Calculated properties

At the PET-OMat-S (machine-learned potential) level, lutetium scandium carbide (LuSc3C3) in Cc, No. 9 shows a bulk modulus B of 89 GPa.
At the vdW-DF3-opt1 level, a nanosheet of silver tungsten selenide (Ag2WSe4) in I-42m, No. 121 (1-layer slab) shows a conduction band minimum below the vacuum level of 4.08 eV.